First-principles data

crystal  case  functional  remark  work function with the adsorbate [eV]
clean (100)-oriented TiN surface  reacted HI (split into I (on Ti) and H (on Ti)), areal coverage of 0.86 per square nanometer  r2SCAN on r2SCAN+rVV10 geometries  other products may be lower  4.34